{"compound": "orthorhombic SrZrO₃(010)/cubic RuAl(100)", "method": "r2SCAN+rVV10", "remark": "it rests on a soft mode; this method missed its lab check", "static relative permittivity of the film normal to the interface": 34.4}
{"compound": "cubic BaF₂(111)/1L ZrS₂", "method": "r2SCAN+rVV10", "remark": "this method missed its lab check", "static relative permittivity of the film normal to the interface": 7.39}